Computed values

At the r²SCAN on HSE06 geometries level, a pair made of a C antisite on the Si site and N substituting for C in 4H-carborundum [P6₃mc] (4H polytype, charge 0, spin 1/2, on the hexagonal site of C and the quasi-cubic site of Si, about Cs symmetry, nucleus: Si with 4 C at 1.88 to 1.91 Å, 2.66 Å from the atom with the most spin) shows an integrated spin magnetization in the atom's Voronoi volume of 0.037 electrons.
According to HSE06, Hf on Al's site next to Mg on Al's site in wurtzite AlN [P63mc] (charge +1, spin 1/2, about Cs symmetry, nucleus: Hf with 5 N at 2.01 to 2.92 Å, part of the defect, 5.03 Å from the atom with the most spin) has an integrated spin magnetization in the atom's Voronoi volume of 0.002 electrons and a d-orbital spin population in the atom's PAW sphere of 0.002 electrons.
According to HSE06, a Rh interstitial in monoclinic hafnium dioxide (charge +2, spin 1/2, about Ci symmetry, nucleus: Rh with 4 O at 2.00 to 2.01 Å and 2 Hf at 2.57 Å, part of the defect and with the most spin) has an integrated spin magnetization in the atom's Voronoi volume of 0.815 electrons, a s-orbital spin population in the atom's PAW sphere of 0.023 electrons, a Np↑ − Np↓ in the atom's PAW sphere of 0.001 electrons and a d-orbital spin population in the atom's PAW sphere of 0.736 electrons.
At the DD-PBE0 on HSE06 geometries level, a pair made of Se on a lattice site and Sn on a lattice site in elemental silicon (charge +1, spin 1/2, about C3v symmetry, nucleus: Si with 3 Si at 2.34 Å and 1 Se at 2.51 Å, with the most spin, mean of 3 alike) (remark: probably depends on the cell's size) shows an integrated spin magnetization in the atom's Voronoi volume of 0.117 electrons.
According to PBEsol on HSE06 geometries, a pair made of W substituting for Hf and the O vacancy in ordered Hf₀.₅Zr₀.₅O₂ [Pc] (polar orthorhombic phase, Hf and Zr in alternate (001) planes, charge +3, spin 1/2, on the O site with 2 Hf and 2 Zr at a mean 2.19 Å, about C1 symmetry, nucleus: Zr with 7 O at 2.03 to 2.32 Å, 3.4 Å from the atom with the most spin) has an integrated spin magnetization in the atom's Voronoi volume of 0.014 electrons.
At the DD-PBE0 on HSE06 geometries level, Ca on Al's site next to Ge on Al's site in α-Al2O3 [R-3c] (charge +1, spin 1/2, about C1 symmetry, nucleus: Al with 6 O at 1.80 to 2.01 Å, 1.99 Å from the atom with the most spin) shows an integrated spin magnetization in the atom's Voronoi volume of -0.008 electrons.
According to DD-PBE0 on HSE06 geometries, Ti substituting for Hf in hafnon (hafnium orthosilicate) (charge +1, spin 1/2, about C1 symmetry, nucleus: Si with 4 O at 1.61 to 1.67 Å, 1.67 Å from the atom with the most spin) has an integrated spin magnetization in the atom's Voronoi volume of -0.009 electrons.
At the HSE06 level, Hf on Zr's site next to Ti on Zr's site in monoclinic ZrO2 [P21/c] (charge -1, spin 1/2, about C1 symmetry, nucleus: Zr with 7 O at 2.06 to 2.29 Å, 3.43 Å from the atom with the most spin) shows an integrated spin magnetization in the atom's Voronoi volume of 0.003 electrons, a s-orbital spin population in the atom's PAW sphere of 0.001 electrons and a d-orbital spin population in the atom's PAW sphere of 0.002 electrons.
According to r²SCAN on HSE06 geometries, a pair made of Hf substituting for La and Y substituting for La in A-type lanthanum(III) oxide (charge 0, spin 1/2, about C1 symmetry, nucleus: La with 7 O at 2.34 to 2.67 Å, 6.59 Å from the atom with the most spin) has an integrated spin magnetization in the atom's Voronoi volume of 0.006 electrons.